an independent-particle absorption spectrum (r2SCAN, shifted to HSE06's gap) predicts that cubic Li3Cu3Nb2S8 (I2_13) has a birefringence at 589 nm of 0.000.

r2SCAN's bands with HSE06's correction to the gap (with spin-orbit coupling) predicts that cubic Tl3NbTe4 (I-43m) (temperature: 600, doping: 21) has a calculated band gap with spin-orbit coupling, negative for an overlap of 1.60 eV.

DFT (LDA) gives orthorhombic Li2SiS3 (Cmc2_1) a depth of absorption at 30.4 nm by TDDFT of 422.2 nm, a depth of absorption at 58.4 nm by TDDFT of 24.5 nm, a reflectance at 30.4 nm by TDDFT of 0.15 %, a reflectance at 58.4 nm by TDDFT of 6.2 % and a depth of absorption at 30.4 nm over that at 58.4 nm of 17.2.

DFT (r2SCAN) predicts that cubic perovskite NaMoO3 has a volume of 11.6 Å³/atom.

r2SCAN+rVV10 predicts that ThO2 (Fm-3m) has a net magnetic moment of 0.00 μB/atom.

DFT (r2SCAN) predicts that LaMg3 (Fm-3m) has a plasma energy in r2SCAN of 4.15 eV, a resistivity at 300 K of a square wire 8 nm wide in r2SCAN of 39.1 μΩ cm, a phonon-limited resistivity at 77 K by Ziman's formula in r2SCAN of 3.51 μΩ cm, a rise of the phonon-limited resistivity with temperature at 300 K in r2SCAN of 0.36 % per K, a Drude lifetime of the electrons at 300 K in r2SCAN of 14.1 fs and a ratio of the highest to the lowest resistivity by direction in r2SCAN of 1.

DFT (r2SCAN) predicts that tetragonal beryllium silicon nitride (BeSiN2) (P-4m2) has a formation energy of -1.39 eV/atom.

DFT (PBE) gives rhombohedral barium tellurite (BaTeO3) (R3m) an electron mass in the lightest direction of 0.43 mₑ, an electron mass in the heaviest direction of 0.47 mₑ, a density-of-states mass of the electrons of 0.74 mₑ, an electrons' distance to the next band at their edge of 0.00 eV, an electrons' least distance to the next band, among the states near their edge of 0.00 eV and a hole mass in the lightest direction of 0.25 mₑ.

r2SCAN, of the electrons alone, at long wavelengths predicts that tetragonal CsInO2 (I-42d) has a refractive index of 1.879 and a birefringence of 0.043.

DFT (r2SCAN) gives Ni2Ge (Pnma) a width of the hyperbolic range of photon energy of 0.00 eV, a chroma C* of 7, a lightness L* of 77, a redness a* of -2, a yellowness b* of 7 and a least plasma energy over polarisations of 4.01 eV.

r2SCAN+U, of the electrons alone, at long wavelengths gives LiCoO2 (P63/mmc) a birefringence of 0.548 and a refractive index of 2.281.

DFT (r2SCAN) predicts that rhombohedral Mg3GaN3 (R3m) has a static dielectric constant of 10.9.

DFT (r2SCAN) gives La2Cu2Pb (P4/mbm) a net magnetic moment of 0.00 μB/atom.

hybrid DFT (HSE06) gives HfSi17N24 (Pm) a calculated band gap of 5.11 eV.

DFT (r2SCAN) predicts that monoclinic indium niobate (InNbO4) (P2/c) has a density of 6.22 g/cm³, an energy above competing phases of -54 meV/atom and a cohesive energy of 5.88 eV/atom.

DFT (r2SCAN) gives tetragonal RuIr2Be (P4/mmm) a depth of absorption at 30.4 nm by TDDFT of 15.7 nm, a depth of absorption at 58.4 nm by TDDFT of 4.2 nm, a reflectance at 30.4 nm by TDDFT of 1.75 % and a reflectance at 58.4 nm by TDDFT of 31.3 %.